First-principles data

compound & system & functional & remark & ¹⁷O NQCC [MHz] \\
\hline
ferroelectric orthorhombic hafnium dioxide & nearest-neighbor Mg(Hf)–Sc(Hf) pair, charge 0, spin 1/2, about C1 symmetry, nucleus: O with 3 Hf at 2.05 to 2.26 Å, 2.48 Å from the atom with the most spin & PBEsol on HSE06 geometries & a lower, rearranged state exists; the electron may be partly the host's own; the sign means little, as η is near 1 & 2.12 \\